First-principles data

According to r2SCAN, Ga2Al3As4P in R3m has a hole effective mass (harmonic mean over directions) of 0.227 m_0.
At the r2SCAN level, Ga3PAsSb in C222 shows a hole effective mass (harmonic mean over directions) of 0.122 m_0.
At the rMS-RPBEl level, K2GeH6 in P-3m1 shows a hole effective mass (harmonic mean over directions) of 1.070 m_0.
At the r2SCAN level, Fr2NaGaCl6 in Fm-3m (remark: doubtful) shows a hole effective mass (harmonic mean over directions) of 1.944 m_0.